[RPBE//r2SCAN+rVV10] a-HfO2 with 6.7 F/nm², reaction Hf* + 4 F* + 3 HI(g) → Hf vacancy + HfFI3(g) + 3 HF(g) at a top Hf atom (originally bonded to 5 F and 1 O), 1.19 nm² cell (remark: r2SCAN+rVV10 missed its lab check on which materials etch; one patch of a glass that a learned potential made; the surface is metastable, as it has a lower form): overall reaction energy per removed atom = 2.61 eV
[rev-vdW-DF2//r2SCAN+rVV10] (110) surface of ZnF2, reaction Zn* + 2 F* + pyridine(g) → Zn vacancy + ZnF2(py)(g) (py = pyridine) at a top Zn atom (originally bonded to 5 F), 1.65 nm² cell (remark: not checked against measurements): overall reaction energy per removed atom = 2.06 eV
[r2SCAN+rVV10] periodic bulk crystal of Al2O3 (R-3c), etch reaction 1/2 Al2O3(s) + 3 H(Me2amd)(g) → Al(Me2amd)3(g) + 1.5 H2O(g) (Me2amd = N,N'-dimethylacetamidinate): overall reaction energy per removed atom = 1.84 eV
[r2SCAN+rVV10] periodic bulk crystal of ZnO (P63mc), etch reaction ZnO(s) + 2 Hacnac(g) → Zn(acnac)2(g) + H2O(g) (acnac = 4-iminopent-2-en-2-olate): overall reaction energy per removed atom = 0.48 eV
[HSE06-D3(BJ)//r2SCAN+rVV10] periodic bulk crystal of GaF3 (R-3c), etch reaction GaF3(s) + C2H6(g) → GaF2(C2H5)(g) + HF(g) (remark: only r2SCAN+rVV10 has a lab check's verdict): overall reaction energy per removed atom = 3.03 eV
[RPBE//r2SCAN+rVV10] (10-14) surface of MgCl2, reaction Mg* + 2 Cl* + 2 NH3(g) → Mg vacancy + MgCl2(NH3)2(g) at a top Mg atom (originally bonded to 5 Cl), 1.56 nm² cell (remark: not checked against measurements): overall reaction energy per removed atom = 0.10 eV
[HSE06-D3(BJ)//r2SCAN+rVV10] fluorinated m-ZrO2(-111) with 18.0 F/nm², reaction Zr* + 4 F* + 2 SiBr4(g) → Zr vacancy + ZrF2Br2(g) + 2 SiFBr3(g) at a top Zr atom (originally bonded to already come out onto the surface, 6.4 Å from its site, and has 6 F), in a rebuilt form of the surface, 1.33 nm² cell (remark: r2SCAN+rVV10 missed its lab check on which materials etch; the surface has many rebuilt forms, and lower ones may exist; the surface is metastable, as it has a lower form): overall reaction energy per removed atom = 1.89 eV
[ωB97M-V//r2SCAN+rVV10] periodic bulk crystal of BaF2 (Fm-3m), etch reaction BaF2(s) + Hacac(g) → BaF(acac)(g) + HF(g) (remark: only r2SCAN+rVV10 has a lab check's verdict): overall reaction energy per removed atom = 3.77 eV
[ωB97M-V//r2SCAN+rVV10] (100) surface of HfF4, reaction Hf* + 4 F* + 2 H(Me2amd)(g) → Hf vacancy + HfF2(Me2amd)2(g) + 2 HF(g) (Me2amd = N,N'-dimethylacetamidinate) at a top Hf atom (originally bonded to 6 F), 1.52 nm² cell (remark: r2SCAN+rVV10 missed its lab check on which materials etch): overall reaction energy per removed atom = 4.21 eV
[r2SCAN+rVV10] surface-fluorinated bixbyite In2O3(111) (F coverage: 3.4 atoms/nm²), reaction In* + 3 F* + 2 H2(g) → In vacancy + InH2F(g) + 2 HF(g) at a top In atom (originally bonded to 3 O and 3 F), 1.78 nm² cell (remark: this method missed its lab check on which materials etch): overall reaction energy per removed atom = 7.23 eV
[r2SCAN+rVV10] α-AlF3(01-12) with a single AlF3 ad-unit, reaction Al* + 3 F* + Al(CH3)3(g) → AlF2(CH3)(g) + AlF(CH3)2(g) at the added Al atom (originally bonded to 5 F), 1.92 nm² cell (remark: this method missed its lab check on which materials etch): overall reaction energy per removed atom = 3.11 eV
[rev-vdW-DF2//r2SCAN+rVV10] periodic bulk crystal of SrF2 (Fm-3m), etch reaction SrF2(s) + 2 CH4(g) → Sr(CH3)2(g) + 2 HF(g) (remark: only r2SCAN+rVV10 has a lab check's verdict): overall reaction energy per removed atom = 9.68 eV
[ωB97M-V//r2SCAN+rVV10] periodic bulk crystal of LaCl3 (P63/m), etch reaction LaCl3(s) + NH3(g) → LaCl3(NH3)(g) (remark: only r2SCAN+rVV10 has a lab check's verdict): overall reaction energy per removed atom = 2.50 eV
[RPBE//r2SCAN+rVV10] β-PbF2(111), reaction Pb* + 2 F* + CH4(g) → Pb vacancy + PbF(CH3)(g) + HF(g) at a top Pb atom (originally bonded to 7 F), 1.35 nm² cell (remark: r2SCAN+rVV10 missed its lab check on which materials etch; the vacancy's form may be peculiar to r2SCAN+rVV10): overall reaction energy per removed atom = 4.52 eV
[r2SCAN+rVV10] β-ZrF4 (-111) surface, reaction Zr* + 4 F* + 3 HBr(g) → Zr vacancy + ZrFBr3(g) + 3 HF(g) at a top Zr atom (originally bonded to 6 F), 1.80 nm² cell (remark: this method missed its lab check on which materials etch): overall reaction energy per removed atom = 3.27 eV
[rev-vdW-DF2//r2SCAN+rVV10] periodic bulk crystal of InF3 (R-3c), etch reaction InF3(s) + 2 CH4(g) → InF(CH3)2(g) + 2 HF(g) (remark: only r2SCAN+rVV10 has a lab check's verdict): overall reaction energy per removed atom = 4.14 eV